RuWO$_5$ in I4mm, at a pressure of 1.5 GPa by rSCAN -> net magnetic moment 0.21 μB per atom
ZrTaCSi in R3m, at a pressure of 16 GPa by r2SCAN -> calculated band gap 0.00 eV